orthorhombic Hf0.5Zr0.5O2(100) on amorphous SiO2, O atom (bonded to 2 Zr at 2.01 to 2.20 Å and 1 Hf at 2.11 Å; 3.0 Å from the defect's centre; 1.8 Å into the orthorhombic Hf0.5Zr0.5O2 from the interface) at an O vacancy (charge -1; spin moment 1 μB; 0.3 Å into the orthorhombic Hf0.5Zr0.5O2 from the interface) in a stack by PBEsol ΔSCF on HSE06 geometries (remark: atoms' shifts narrowly missed their lab check; one small model of the interface; the alloy is an ordered stand-in; the mean of any spin-split line) => core-level O 1s binding-energy shift (relative to the same atom without the defect) -0.19 eV
wurtzite ZnO (space group P63mc), substitutional magnesium impurity at the zinc site complexed with a substitutional gallium impurity at the zinc site, charge +1, atom: O with 1 Ga at 1.88 Å, 1 Mg at 2.00 Å and 2 Zn at 2.03 Å, 1.9 Å from the defect by PBEsol ΔSCF on r2SCAN geometries (remark: such values missed their lab check) => core-level O 1s binding-energy shift (relative to the perfect crystal) 0.94 eV